At the transition-state theory on optB88-vdW//r2SCAN+rVV10 (no better than guessing on published processes) level, the initial uptake of tricarbonyl(2,3-dimethylbutadiene)ruthenium with no inhibitor on bare Ru(0001) versus hydroxylated monoclinic ZrO$_{2}$($\bar{1}$11), with 4.5 bridging OH per nm² (partial pressure of the precursor: 10 Pa) (remark: r2SCAN+rVV10 missed its lab check on sticking probabilities; first steps on ideal surfaces, not a film's selectivity; the limits are for a further step that takes 1 s or no time; this approach missed its lab check on selectivity; uptake on Ru(0001) may be too high) shows a lower bound on log10(r$_{uptake}$ on Ru(0001) / r$_{uptake}$ on ZrO$_{2}$) at 150 °C of 8.0, a lower bound on log10(r$_{uptake}$ on Ru(0001) / r$_{uptake}$ on ZrO$_{2}$) at 250 °C of 7.9, a lower bound on log10(r$_{uptake}$ on Ru(0001) / r$_{uptake}$ on ZrO$_{2}$) at 350 °C of 7.7, an upper limit of log10 of the uptake rate on Ru(0001) over that on ZrO$_{2}$ at 150 °C of 11.6, an upper limit of log10 of the uptake rate on Ru(0001) over that on ZrO$_{2}$ at 250 °C of 10.5 and an upper limit of log10 of the uptake rate on Ru(0001) over that on ZrO$_{2}$ at 350 °C of 9.8.